With r²SCAN+rVV10, we obtain for Mg2SnGeP4 (space group I-4) a mh* (harmonic average over directions) of 0.332 m₀.

With r²SCAN-L, we obtain for B2 IrAl (+1.5% biaxial strain in the (110) plane) an atomic volume of 13.8 Å3/atom.

With BLYP, we obtain for PbVO2H (space group No. 123) (remark: not the ground state) a lowest optical-branch frequency at the BZ center (negative for an imaginary mode) of -46.98 cm-1.

With BLYP, we obtain for B19 TiPt (+4.5% uniaxial strain along [001]) (remark: without LO-TO splitting) a highest optical phonon frequency at Γ of 225 cm-1.

With r²SCAN, we obtain for strontium sulfide (SrS3) (space group No. 113) a formation enthalpy of -1.21 eV atom⁻¹.

Calculations on LiNbF6 (space group Fm-3m) with HSE06 yield a formation enthalpy of -3.30 eV atom⁻¹.

Calculations on cadmium zinc sulfide (Cd6ZnS7) (space group No. 160) with Stillinger-Weber (force field) (remark: without LO-TO splitting) yield a highest optical phonon frequency at Γ of 440 cm-1.

With r²SCAN, we obtain for AlB2-type LuB2 (space group No. 191) an a of 3.231 angstrom, a cell length c of 3.688 angstrom, a crystal density of 9.791 g/cm3, an average nearest-neighbor distance ⟨dNN⟩ of 2.118 angstrom and a mean Lu–neighbor distance (12 nearest neighbors) of 2.623 angstrom. In experiments on LuB2 (P6/mmm), a = 3.244 Å (AlB2 type) and the density is 9.76 g/cm³ (AlB2 type, calculated from lattice constants).

With PET-OMAD-S (machine-learned potential), we obtain for BiScS3 (space group P21/m) a compression modulus of 32 GPa.

With LDA, we obtain for LaPd2Pt2Ag (space group Imm2) a computed E_gap of 0.00 eV.

With PBEsol, we obtain for GaAl4P5 (space group I-4m2) (remark: doubtful) an electron effective mass m* of 0.33 m₀.

Calculations on pseudobrookite-type Al2TiO5 (+0.75% biaxial strain in the (100) plane) with r²SCAN yield a lowest optical-branch frequency at the BZ center (negative for an imaginary mode) of 151.0 cm-1, an average high-frequency dielectric constant of 3.854 and a directionally averaged long-wavelength refractive index of 1.963. Measurements on unstrained Al2TiO5 (Cmcm) find a refractive index of 2.06 (at 589 nm, greatest principal value).